DFT results

We ran DD-RSH-CAM on tetragonal perovskite strontium hafnate and found that its theoretical VBM–CBM gap is 6.8 eV. Experimentally, SrHfO3 (cubic perovskite, Pm-3m) has a band gap of 6.1 eV.
When Zn3HgSe4 in Cm is calculated with PET-OMat-S (machine-learned potential), the ΔH_f is -0.6 eV atom⁻¹.
When monoclinic Hf1 Mo4 O16 Zr1 in C2, monoclinic (+1% equibiaxial strain in (001), other strain components zero) is calculated with DFT-PBEsol, the median ħω of optical transitions is 6.342 eV, the strain energy E_s is 1.630 meV/atom and the avg. in-plane stress (+ = tension) is 2.466 GPa.
We ran PET-MAD-S 1.6 (machine-learned potential) on tetragonal Na2 O4 Rb1 V1 in I-42m, tetragonal and found that its Hill-averaged shear modulus G_H is 21.46 GPa, its E_VRH is 55.86 GPa, its elastic stiffness coefficient c11 is 100.1 GPa, its elastic stiffness coefficient c12 is 30.79 GPa, its elastic stiffness coefficient c13 is 29.89 GPa and its elastic stiffness coefficient c33 is 56.71 GPa.
When orthorhombic B2 N1 P1 in Pmma, orthorhombic is calculated with rev-vdW-DF2 (remark: without LO-TO splitting), the highest optical phonon frequency at Γ is 1232 cm^-1.
We ran LAK on VSi2C3 in P3m1 (at 6 GPa) and found that its theoretical VBM–CBM gap is 0.0 eV.
We ran DD-PBE0 on monoclinic Br4 I1 K5 in C2/m, monoclinic and found that its theoretical minimum vertical band gap is 6.553 eV.
We ran r²SCAN+rVV10 on trigonal Ag2 As4 Mg2 Sr3 in P-3m1, trigonal and found that its hole effective mass m_h* harmonically averaged over directions is 0.103 m₀.
When monoclinic Al6 Cu3 Fe6 Mn1 in C2, monoclinic (+1% (010) biaxial strain) is calculated with DFT-PBEsol, the theoretical VBM–CBM gap is 0.0 eV.
When cubic molybdenum in Fm-3m, cubic is calculated with DFT-HSE06, the theoretical VBM–CBM gap is 0.0 eV. In the lab, Mo (Im-3m) shows a band gap of 0 eV (a metal, no gap).
When trigonal Ag2 Bi1 In5 Ni2 in P3m1, trigonal (-1.5% (0001) biaxial strain) is calculated with DFT-HSE06, the electronic density of states near the Fermi level (within about 0.2 eV) is 0.385 states/eV per atom and the avg. in-plane stress (+ = tension) is -1.558 GPa.
When CaTiCl6 in R-3 is calculated with DFT-HSE06, the mean atomic volume is 26 Å^3/atom.
When orthorhombic Cd1 Pb3 Se4 in Amm2, orthorhombic (pressure: 2 GPa) is calculated with evGW0@PBEsol, the strong-absorption edge at α = 10 × 10⁴ cm⁻¹ is 1.779 eV, the reflectance at 589 nm is 48.63 %, the RI at 589 nm is 5.131, the RI at 193 nm is 1.122 and the optical constant k at λ = 193 nm is 1.958.
When MoPt3 in I4/mmm is calculated with DFT-r2SCAN, the ΔH_f is -0.3 eV atom⁻¹.
When rhombohedral Al1 Ga1 in R-3m, rhombohedral (-1.5% equibiaxial strain in (0001), other strain components zero) is calculated with AM05, the electronic density of states near the Fermi level (within about 0.2 eV) is 0.389 states/eV per atom and the mean carrier speed at the Fermi energy is 14.22 10⁵ m/s.
We ran DSH on rhombohedral F6 Li2 Mo1 Na1 in R-3, rhombohedral and found that its theoretical VBM–CBM gap is 8.4 eV.
When tetragonal Fe1 Ga1 O4 in I4_1md, tetragonal (+0.8% (001) biaxial strain) is calculated with PBEsol+DMFT, the maximum long-time d-shell magnetic moment in the paramagnetic phase is 2.856 μ_B and the largest instantaneous d-shell magnetic moment is 3.123 μ_B.
When tetragonal STO in P4mm, tetragonal (constrained to the BaTiO3 lattice) is calculated with GW (G₀W₀@PBEsol), the theoretical minimum vertical band gap is 4.174 eV. As measured, unstrained SrTiO3 (cubic perovskite, Pm-3m) has a smallest direct gap of 3.75 eV (Γ-Γ).
When tetragonal Pd3 Sc2 Y1 in P4/mmm, tetragonal (pressure: 2.5 GPa) is calculated with DFT-PBEsol, the mean atomic volume is 18 Å^3/atom.
We ran DFT-PBEsol on CrV2Te4 in C2/m and found that its mean atomic volume is 21 Å^3/atom.
When orthorhombic Co1 Ni2 Ta1 in Amm2, orthorhombic (-1.5% (001) biaxial strain) is calculated with CHGNet 0.3.0 (machine-learned potential), the strain energy E_s is 2.355 meV/atom and the avg. in-plane stress (+ = tension) is -2.101 GPa.
When cubic Cu1 Ta1 in Pm-3m, cubic is calculated with DFT-HSE06 (remark: doubtful), the mean carrier speed at the Fermi energy is 4.152 10⁵ m/s.
We ran DFT-HSE06 on tetragonal O6 Ru1 Ta1 Ti1 in P4_2nm, tetragonal (-1.5% (001) biaxial strain) and found that its largest single-site spin moment (m_max) is 0.850 μ_B.
We ran DFT-PBEsol on tetragonal Fe1 Pt5 in P4/mmm, tetragonal and found that its theoretical VBM–CBM gap is 0.0 eV.
We ran DFT-r2SCAN on cubic Fe4 Ti1 Zn1 in F-43m, cubic (+1.6% (110) biaxial strain) (remark: doubtful) and found that its electronic density of states near the Fermi level (within about 0.2 eV) is 0.759 states/eV per atom, its spin polarization near E_F is -39.41 % and its largest single-site spin moment (m_max) is 2.166 μ_B.
When Rh3Zn in Imm2 (+1.5% biaxial strain in the (100) plane, other dimensions held) is calculated with DFT-r2SCAN, the average distance from each atom to its closest neighbor is 2.660 Å, the shortest Zn–X distance (X in the first shell) is 2.657 Å and the longest Zn bond length in the first coordination shell is 2.764 Å.
When Co2Al2Pb in P-3m1 is calculated with PET-OMat-S (machine-learned potential) (remark: without LO-TO splitting), the highest optical phonon frequency at Γ is 344 cm^-1.
We ran evGW0@PBEsol on Rb2CuBr7 in I4/mmm and found that its theoretical minimum vertical band gap is 1.994 eV.
When PuNi5 in P6/mmm (+1% biaxial strain in the (0001) plane) is calculated with DFT (LDA), the net spin moment is 0.5 Bohr magnetons per atom.
We ran DFT-HSE06 on cubic Co1 Ir1 Mn1 Pb1 in F-43m, cubic and found that its ΔH_f is -0.1 eV atom⁻¹.
When monoclinic Nb1 Ni4 Ru2 Si10 W1 in C2, monoclinic (pressure: 1.5 GPa) is calculated with DFT-PBEsol, the theoretical VBM–CBM gap is 0.0 eV.
We ran DFT-PBEsol on tetragonal In1 Sc1 Y1 Zn1 in P4_2/mmc, tetragonal and found that its electronic density of states near the Fermi level (within about 0.4 eV) is 0.708 states/eV per atom and its configurational energy (F-43m ordering taken as zero) is 16.87 meV/atom.